DFT results

| compound | space group | case | theory | result |
|---|---|---|---|---|
| InAlPSb | P3m1 | - | PET-OMat-S (machine-learned potential) | bulk modulus 48 GPa |
| ordered chalcopyrite zinc tin phosphide | - | +1% biaxial strain in the (001) plane | hybrid DFT (HSE06) | onset of strong absorption (10 per μm) 2.639 eV; reflectance at 589 nm 29.59 %; refractive index at 589 nm 3.380; extinction coefficient at 589 nm 0.139; refractive index at 193 nm 1.914; extinction coefficient at 193 nm 2.725 |